Computed values

According to HSE12, MnIr2Al3(110) surface (space group P4/mmm, no. 123) (8.3-Å-thick slab) (remark: doubtful: it includes the strain energy of another functional's geometry) has a surface energy of 1.7 J/m2.
According to GGA-PBEsol, InBi(110) surface (space group I4/m, no. 87) (8.5-Å-thick slab) has a surface energy of 0.4 J/m2.
At the GGA-PBEsol level, the (100) surface of RhCuSe4 (space group P2/m) (14.4 Å film) shows a surface energy of 0.4 J/m2.
At the r²SCAN level, HfNbPd(100) surface (space group P4/nmm, no. 129) (6.8-Å-thick slab) shows a surface energy of 2.3 J/m2.
According to SevenNet-0 (machine-learned potential), Rh8Pt(100) surface (space group I4/mmm, no. 139) (8.1-Å-thick slab) has a surface energy of 1.9 J/m2.
At the PET-MAD-S 1.6 (machine-learned potential) level, BaScAuSe3(010) surface (space group P21/m, no. 11) (8.1-Å-thick slab) shows a surface energy of 0.5 J/m2.
According to GGA-PBEsol, OsRuP4(110) surface (space group P2/m, no. 10) (7.5-Å-thick slab) has a surface energy of 1.8 J/m2.
According to SOGGA, the (010) surface of Hf4O (space group Fdd2) (13.9 Å film) (remark: doubtful: it includes the strain energy of another functional's geometry) has a surface energy of 2.8 J/m2.
At the HSE12+SOC level, the (11-20) surface of LaAg2Zn (space group R-3m) (6.9 Å film) (remark: doubtful: it includes the strain energy of another functional's geometry) shows a surface energy of 0.9 J/m2.
At the HSE level, Rb2CaBr4(001) surface (space group C2/m, no. 12) (8.1-Å-thick slab) shows a surface energy of 0.1 J/m2.
According to r²SCAN, the (100) surface of SrCaGe (space group P4/nmm) (17.1 Å film) has a surface energy of 0.7 J/m2.
According to PBEsol+D3(BJ), Hg5Se2Te3(100) surface (space group I-4m2, no. 119) (9.0-Å-thick slab) (remark: doubtful: it includes the strain energy of another functional's geometry) has a surface energy of 0.5 J/m2.
At the r²SCAN level, the (100) surface of VIr8 (space group I4/mmm) (8.1 Å film) shows a surface energy of 3.2 J/m2.
At the HSE level, ScCoBN(100) surface (space group P4/nmm, no. 129) (4.9-Å-thick slab) (remark: doubtful: it includes the strain energy of another functional's geometry) shows a surface energy of 2.6 J/m2.
According to GGA-PBEsol, AgIn2AsSe2(100) surface (space group I-4m2, no. 119) (10.7-Å-thick slab) has a surface energy of 0.4 J/m2.
According to HSE, Cd4HgSTe4(11-20) surface (space group R3m, no. 160) (9.0-Å-thick slab) has a surface energy of 0.2 J/m2.